First-principles data

At the DFT (r2SCAN) level, YScRu (P-62m) shows an energy of formation of -0.40 eV per atom.
At the DFT (r2SCAN) level, HfZrPd₄In₂ (P6̄m2) shows an energy of formation of -0.68 eV per atom.
At the DFT (r2SCAN) level, ZrNi₆Si₄ (P6̄m2) shows an energy of formation of -0.67 eV per atom.
According to DFT (r2SCAN), Na3LaP2 (P-3m1) has an energy of formation of -0.86 eV per atom.
At the r2SCAN+rVV10 level, LiVCl₂F₄ (I4/mmm) shows an energy of formation of -2.51 eV per atom.
According to DFT (r2SCAN), HfTi2NiPd3As4 (Pm) has an energy of formation of -0.78 eV per atom.
According to DFT (r2SCAN), MgRh3Ge7 (R-3c) has an energy of formation of -0.28 eV per atom.
At the DFT (r2SCAN) level, Sc₄MgZnAl₂ (R3̄m) shows an energy of formation of -0.38 eV per atom.
According to r2SCAN+rVV10, C₂₆H₂₆Cd₂N₄O₁₀ (P1̄) has an energy of formation of -0.39 eV per atom.
At the r2SCAN+U level, Sr₃LaMn₂O₈ (Amm2) shows an energy of formation of -2.91 eV per atom.
At the DFT (r2SCAN) level, TiIr₂Ga₂ (Pmmn) shows an energy of formation of -0.69 eV per atom.
At the DFT (r2SCAN) level, FeNi₆Pd (P4/mmm) shows an energy of formation of -0.04 eV per atom.
At the r2SCAN+rVV10 level, KMgI₂Cl (P2₁/m) shows an energy of formation of -1.65 eV per atom.
At the r2SCAN+rVV10 level, C₃₀H₂₈N₂O₄S₄ (P1̄) shows an energy of formation of -0.13 eV per atom.
At the DFT (r2SCAN) level, RhAuGe₂ (R3̄m) shows an energy of formation of -0.14 eV per atom.
According to r2SCAN+rVV10, TlP₁₅ (P1̄) has an energy of formation of -0.02 eV per atom.